Computed values

Crystal  Space group  Case  Functional  Mean surface energy γ [J m⁻²]  Mean tensile surface stress averaged over in-plane directions [N/m]
Sc5Rh2In4  Pbam  (110) surface, ending in Rh over Sc and, on the other side, ending in In over In and In  r²SCAN  1.41  1.0